Computed values

compound & space group & theory & net magnetic moment [μB/atom] \\
\hline
Mg$_7$Au & C2/m & r2SCAN & 0.00 \\
SbAsBr$_5$F$_3$ & P$\bar{1}$ & r2SCAN+D4 & 0.00 \\
trirutile iron tellurate & - & r2SCAN+rVV10 & 0.00 \\
MgBe2H6 & C222 & HSE06 & 0.00 \\
Cs$_4$SrSn$_3$Se$_9$ & R3 & PBE & 0.00 \\
BaBi$_2$O$_4$ & P2$_1$/m & r2SCAN & 0.00 \\
chalcopyrite silver indium telluride & - & r2SCAN & 0.00 \\
Mn$_2$CuAl & P4/nmm & r2SCAN+rVV10 & 0.17 \\